Within rev-vdW-DF2, atomic H adsorbed on Si-terminated PtSi(011) (axes b < a < c) precovered with 12.7 Pt per nm² (1.58 nm² cell) (remark: the surface itself rearranges; the layer rearranges into a lower form than its reference; the layer has a lower arrangement that the search missed; the layer is metastable) is found to have a shortest H–Pt bond length between adsorbate and surface of 1.73 Å.